First-principles data

## N3Ti5V in No. 65, C substitutional on N (site 4 of 4), 1/12 substitution
r²SCAN results
unit cell dimension a: 6.985 Å
unit-cell edge length b: 20.61 Å
unit-cell parameter c: 3.006 Å
⟨dNN⟩ (dopant site, 6-fold coordination): 2.088 Å
relative change in volume per atom: 0.549 %

## AuO2Y in No. 166
r²SCAN results
unit cell dimension a: 3.556 Å
unit-cell parameter c: 18.08 Å

## In3MgRhSc in No. 51, La substitutional on Sc, 1/4 substitution
r²SCAN results
unit cell dimension a: 8.445 Å
unit-cell edge length b: 4.200 Å
unit-cell parameter c: 7.206 Å
⟨dNN⟩ (dopant site, 11-fold coordination): 3.352 Å
relative change in volume per atom: 3.526 %

## Zn2GeSiAs4 in I-42m
r²SCAN results
unit cell dimension a: 5.569 Å
unit-cell parameter c: 11.33 Å